DFT results

According to PBEsol, a neutral Sr vacancy (next to 3 Pd) in Sr8Pd5Au (I-4) (28-atom cell, from the pure elements) (remark: doubtful: the cell, or its vacuum, may be too small for this result) has a defect formation enthalpy ΔH<sub>f</sub> of 1.33 eV. According to r2SCAN, a neutral O vacancy (3-fold site) in MgRh2BiO6 (R3) (40-atom cell, from the pure elements) has a defect formation enthalpy ΔH<sub>f</sub> of 3.34 eV. According to r2SCAN, a neutral vanadium self-interstitial in NbVO<sub>5</sub> (P4/nmm, #129) (28-atom host supercell, chemical potentials taken from the elemental phases) has a defect formation enthalpy ΔH<sub>f</sub> of -1.44 eV. According to r2SCAN+SOC, a neutral C vacancy (site 1 of 2) in Ta5C2N3 (Cm) (30-atom cell, from the pure elements) (remark: doubtful: it includes the strain energy of another functional's geometry) has a defect formation enthalpy ΔH<sub>f</sub> of 2.06 eV. At the HSE06 level, a neutral Ge vacancy (site 12 of 13) in SnGe13 (R3m) (42-atom cell, Sn-rich) (remark: doubtful) shows a defect formation enthalpy ΔH<sub>f</sub> of 2.91 eV. According to PBEsol, a neutral Se vacancy defect (Vac<sub>Se</sub>) (site 5 of 6) in MgCd<sub>2</sub>Zn<sub>3</sub>Se<sub>6</sub> (P3m1, #156) (36-atom host supercell, chemical potentials taken from the elemental phases) has a defect formation enthalpy ΔH<sub>f</sub> of 3.52 eV. According to HSE06, a neutral Y vacancy in YTiAu6 (Pmm2) (32-atom cell, from the pure elements) (remark: doubtful: it includes the strain energy of another functional's geometry) has a defect formation enthalpy ΔH<sub>f</sub> of 4.05 eV. According to r2SCAN, a neutral Ta vacancy defect (Vac<sub>Ta</sub>) in Ta<sub>2</sub>Rh<sub>3</sub>Ni<sub>3</sub> (Pmmm, #47) (32-atom host supercell, chemical potentials taken from the elemental phases) (remark: doubtful: it includes the strain energy of another functional's geometry) has a defect formation enthalpy ΔH<sub>f</sub> of 3.47 eV.